| compound | symmetry | functional | result |
|---|---|---|---|
| SrZn2Sb2 | P-3m1, no. 164 | r²SCAN+rVV10 | width of the energy window where the principal components of Re ε differ in sign 0.00 eV; CIELAB chroma C*_ab 3; CIELAB lightness 73; a* (redness/greenness) -1; b* value -3; solar absorptivity of a planar surface 59 % |
| Nb4Mo11 | I4/m, no. 87 | r²SCAN | width of the energy window where the principal components of Re ε differ in sign 0.00 eV; CIELAB chroma C*_ab 1; CIELAB lightness 81; a* (redness/greenness) 0.00; b* value -1; smallest eigenvalue of the plasma frequency tensor 6.61 eV |
| Pt8Si | Cmmm, no. 65 | r²SCAN | width of the energy window where the principal components of Re ε differ in sign 0.00 eV; CIELAB chroma C*_ab 6; CIELAB lightness 86; a* (redness/greenness) 1; b* value 6; smallest eigenvalue of the plasma frequency tensor 4.32 eV |
| BaSi3 | P6_3/mmc, no. 194 | r²SCAN+rVV10 | width of the energy window where the principal components of Re ε differ in sign 0.88 eV; CIELAB chroma C*_ab 5; CIELAB lightness 77; a* (redness/greenness) -4; b* value 4; smallest eigenvalue of the plasma frequency tensor 2.82 eV |
| calcium diantimonide | P2_1/m, no. 11 | r²SCAN+rVV10 | width of the energy window where the principal components of Re ε differ in sign 0.00 eV; CIELAB chroma C*_ab 3; CIELAB lightness 80; a* (redness/greenness) 1; b* value 2; smallest eigenvalue of the plasma frequency tensor 1.32 eV |
| NiHgIn4 | Cmmm, no. 65 | r²SCAN | width of the energy window where the principal components of Re ε differ in sign 0.07 eV; CIELAB chroma C*_ab 2; CIELAB lightness 86; a* (redness/greenness) 2; b* value 0.00; smallest eigenvalue of the plasma frequency tensor 3.07 eV |
| Heusler Pd2HfSn | - | r²SCAN | width of the energy window where the principal components of Re ε differ in sign 0.00 eV; CIELAB chroma C*_ab 12; CIELAB lightness 75; a* (redness/greenness) 1; b* value 12; smallest eigenvalue of the plasma frequency tensor 4.34 eV |
| NaTh2Se6 | Pmm2, no. 25 | r²SCAN+rVV10 | width of the energy window where the principal components of Re ε differ in sign 1.84 eV; CIELAB chroma C*_ab 12; CIELAB lightness 62; a* (redness/greenness) 4; b* value 12; smallest eigenvalue of the plasma frequency tensor 0.02 eV |
| Ca2MgAl3 | R-3m, no. 166 | r²SCAN | width of the energy window where the principal components of Re ε differ in sign 0.00 eV; CIELAB chroma C*_ab 5; CIELAB lightness 82; a* (redness/greenness) 5; b* value 1; smallest eigenvalue of the plasma frequency tensor 4.75 eV |
| RhSb2 | Pa-3 | r²SCAN | width of the energy window where the principal components of Re ε differ in sign 0.00 eV; smallest eigenvalue of the plasma frequency tensor 3.32 eV; reflectance contrast between polarisations at 633 nm 0 points; imaginary part of the interband dielectric function averaged over 800–2500 nm 31.4 |
| BaRe2P2 | I4/mmm, no. 139 | r²SCAN | width of the energy window where the principal components of Re ε differ in sign 0.60 eV; CIELAB chroma C*_ab 12; CIELAB lightness 74; a* (redness/greenness) 2; b* value 12; smallest eigenvalue of the plasma frequency tensor 0.92 eV |
| Li2Cd2Zn | R-3m, no. 166 | r²SCAN | width of the energy window where the principal components of Re ε differ in sign 0.00 eV; CIELAB chroma C*_ab 7; CIELAB lightness 81; a* (redness/greenness) 5; b* value 4; smallest eigenvalue of the plasma frequency tensor 6.30 eV |
| α-MoSi2 | I4/mmm | r²SCAN | width of the energy window where the principal components of Re ε differ in sign 0.00 eV; CIELAB chroma C*_ab 6; CIELAB lightness 74; a* (redness/greenness) 0.00; b* value -6; smallest eigenvalue of the plasma frequency tensor 2.14 eV |
| NaSnF | P4/mmm, no. 123 | r²SCAN+rVV10 | width of the energy window where the principal components of Re ε differ in sign 3.30 eV; CIELAB chroma C*_ab 1; CIELAB lightness 84; a* (redness/greenness) 0.00; b* value -1; smallest eigenvalue of the plasma frequency tensor 2.05 eV |
| CsCl-type CaPd | - | r²SCAN | width of the energy window where the principal components of Re ε differ in sign 0.00 eV; CIELAB chroma C*_ab 18; CIELAB lightness 85; a* (redness/greenness) 1; b* value 18; smallest eigenvalue of the plasma frequency tensor 4.81 eV |
| NiCuAl2 | P4/mmm | r²SCAN | width of the energy window where the principal components of Re ε differ in sign 0.00 eV; CIELAB chroma C*_ab 1; CIELAB lightness 80; a* (redness/greenness) -1; b* value 0.00; smallest eigenvalue of the plasma frequency tensor 6.87 eV |
| BiNbS2 | P-6m2, no. 187 | r²SCAN+rVV10 | width of the energy window where the principal components of Re ε differ in sign 0.65 eV; CIELAB chroma C*_ab 6; CIELAB lightness 72; a* (redness/greenness) 5; b* value -3; smallest eigenvalue of the plasma frequency tensor 1.57 eV |
| A15 Nb3Te | - | r²SCAN+rVV10 | width of the energy window where the principal components of Re ε differ in sign 0.00 eV; CIELAB chroma C*_ab 5; CIELAB lightness 83; a* (redness/greenness) -2; b* value 5; smallest eigenvalue of the plasma frequency tensor 4.62 eV |
| Zr2PtZn | Fm-3m | r²SCAN | width of the energy window where the principal components of Re ε differ in sign 0.00 eV; CIELAB chroma C*_ab 12; CIELAB lightness 67; a* (redness/greenness) 12; b* value 2; smallest eigenvalue of the plasma frequency tensor 4.75 eV |
| YCu2Al | Fm-3m, no. 225 | r²SCAN | width of the energy window where the principal components of Re ε differ in sign 0.00 eV; CIELAB chroma C*_ab 2; CIELAB lightness 74; a* (redness/greenness) 0.00; b* value 2; smallest eigenvalue of the plasma frequency tensor 4.98 eV |
| Mg2In | Pnma | r²SCAN | width of the energy window where the principal components of Re ε differ in sign 0.00 eV; CIELAB chroma C*_ab 1; CIELAB lightness 94; a* (redness/greenness) 0.00; b* value 1; smallest eigenvalue of the plasma frequency tensor 6.39 eV |
| CsRu2As2 | I4/mmm, no. 139 | r²SCAN | width of the energy window where the principal components of Re ε differ in sign 0.00 eV; CIELAB chroma C*_ab 4; CIELAB lightness 70; a* (redness/greenness) -4; b* value 1; smallest eigenvalue of the plasma frequency tensor 1.39 eV |
| ScIr7 | Fm-3m | r²SCAN | width of the energy window where the principal components of Re ε differ in sign 0.00 eV; CIELAB chroma C*_ab 2; CIELAB lightness 87; a* (redness/greenness) 0.00; b* value 2; smallest eigenvalue of the plasma frequency tensor 7.38 eV |
| RbPt3B | P6/mmm | r²SCAN | width of the energy window where the principal components of Re ε differ in sign 0.00 eV; CIELAB chroma C*_ab 5; CIELAB lightness 76; a* (redness/greenness) -3; b* value -4; smallest eigenvalue of the plasma frequency tensor 4.22 eV |
| Li2Sr2Hg | I4/mmm, no. 139 | r²SCAN | width of the energy window where the principal components of Re ε differ in sign 0.00 eV; CIELAB chroma C*_ab 10; CIELAB lightness 85; a* (redness/greenness) 2; b* value 9; smallest eigenvalue of the plasma frequency tensor 4.26 eV |
| Sc2InN | P6_3/mmc, no. 194 | r²SCAN+rVV10 | width of the energy window where the principal components of Re ε differ in sign 0.11 eV; CIELAB chroma C*_ab 8; CIELAB lightness 76; a* (redness/greenness) -1; b* value 8; smallest eigenvalue of the plasma frequency tensor 2.16 eV |
| ZrNbSb | I4/mmm, no. 139 | r²SCAN | width of the energy window where the principal components of Re ε differ in sign 0.00 eV; smallest eigenvalue of the plasma frequency tensor 2.82 eV |
| ScZnSi | P-6m2, no. 187 | r²SCAN+rVV10 | width of the energy window where the principal components of Re ε differ in sign 0.00 eV; CIELAB chroma C*_ab 1; CIELAB lightness 75; a* (redness/greenness) 0.00; b* value 1; smallest eigenvalue of the plasma frequency tensor 4.19 eV |
| Hf2InB2 | P-6m2, no. 187 | r²SCAN | width of the energy window where the principal components of Re ε differ in sign 0.00 eV; CIELAB chroma C*_ab 1; CIELAB lightness 73; a* (redness/greenness) 1; b* value 0.00; smallest eigenvalue of the plasma frequency tensor 2.24 eV |
| TiVSiC | P-3m1 | r²SCAN | width of the energy window where the principal components of Re ε differ in sign 0.00 eV; CIELAB chroma C*_ab 4; CIELAB lightness 75; a* (redness/greenness) 1; b* value 3; smallest eigenvalue of the plasma frequency tensor 2.83 eV |
| LuYTe6 | Amm2, no. 38 | r²SCAN+rVV10 | width of the energy window where the principal components of Re ε differ in sign 1.96 eV; CIELAB chroma C*_ab 26; CIELAB lightness 75; a* (redness/greenness) 13; b* value 22; smallest eigenvalue of the plasma frequency tensor 0.62 eV |
| D022 Pd3In | - | r²SCAN | width of the energy window where the principal components of Re ε differ in sign 0.00 eV; CIELAB chroma C*_ab 5; CIELAB lightness 83; a* (redness/greenness) -1; b* value 5; smallest eigenvalue of the plasma frequency tensor 5.59 eV |